Computed values

formula; system; functional; remark; ⁶⁹Ga Fermi-contact hyperfine constant [MHz]; ⁶⁹Ga principal hyperfine coupling (smallest in magnitude) [MHz]; gallium-69 principal hyperfine parameter A of intermediate magnitude [MHz]; largest-magnitude principal component of the gallium-69 hyperfine interaction [MHz]
low-density amorphous structure of InGaZnO4 at 5.53 grams per cubic centimetre; "Ga atom (neighbours O at 1.80, 1.91, 1.94 and 1.95 Å; nearest metal Zn at 2.79 Å; 2.25 Å from the defect) at an O vacancy holding two H (charge +1; as two H on metals; the missing O was bonded to 2 In, 1 Ga and 1 Zn; nearest metals Ga at 1.7 Å, Zn at 2.0 Å, In at 2.6 Å, In at 2.9 Å and Ga at 3.1 Å)"; HSE06 on r2SCAN geometries; "a learned potential made the glass; the structure isn't a minimum in HSE06; this method's Ga and In couplings were 30 to 70% too small in two measured radicals; the isotropic part lacks core polarization; this form is never the stable one in HSE06"; -76.1; -61.9; -82.6; -83.9
a-GaZnO (Ga:Zn = 5:1); "Ga atom (neighbours O at 1.81, 1.86, 1.88 and 1.93 Å; nearest metal Zn at 2.93 Å; 4.47 Å from the defect) at an O vacancy (charge +1; the missing O was bonded to 3 Ga; nearest metals Ga at 1.9 Å, Ga at 2.1 Å, Ga at 2.2 Å, Zn at 2.9 Å and Ga at 3.0 Å)"; LAK on r2SCAN geometries; "not checked against measurements; a learned potential made the glass; it may ionize in a larger cell; the isotropic part lacks core polarization; this form is never the stable one in HSE06"; 149; 145; 145; 157